DFT results

PET-MAD-S 1.6 (machine-learned potential) run on Cs2PbBr4 in C2/m finished: bulk modulus = 16 GPa
HSE run on ScPd5As in P4/mmm finished: bulk modulus = 158 GPa
MACE-MPA-0 (machine-learned potential) run on Ir2CoAl4 in P4/mmm finished: bulk modulus = 174 GPa
r²SCAN run on Ba2Lu2O5 in P4/mmm, at 20 GPa finished: bulk modulus = 175 GPa
MACE-MPA-0 (machine-learned potential) run on Ru2RhCo4Ni in P4/mmm finished: bulk modulus = 226 GPa
MACE-MPA-0 (machine-learned potential) run on SrCu3O4 in P4/mmm finished: bulk modulus = 77 GPa
PET-OMAD-S+D3(BJ) (machine-learned potential) run on Mg3Cd3Se4Te2 in P3m1 finished: bulk modulus = 48 GPa
GGA-PBEsol run on SrMnAs in P4/nmm, at 4.5 GPa finished: bulk modulus = 46 GPa
MEAM (force field) run on 9R lithium finished: bulk modulus = 14 GPa [experiment: Li (Im-3m): bulk modulus = 12 GPa (298 K)]
PET-MAD-S 1.6 (machine-learned potential) run on Al8Pb in I4/mmm, in the unit cell of Al8Ge finished: bulk modulus = 119 GPa
r²SCAN run on MoWAl10 in P312 finished: bulk modulus = 137 GPa
SevenNet-l3i5 (machine-learned potential) run on Li2CrI4 in C2/m finished: bulk modulus = 15 GPa
SevenNet-l3i5 (machine-learned potential) run on CeZnPb in P63/mmc finished: bulk modulus = 46 GPa
MACE-MPA-0 (machine-learned potential) run on Y5La3Sb8 in R-3m finished: bulk modulus = 55 GPa
GGA-PBEsol run on AgFe2SbTe4 in I-42m (remark: not the ground state) finished: bulk modulus = 40 GPa
GGA-PBEsol run on ScAl4N5 in Immm finished: bulk modulus = 247 GPa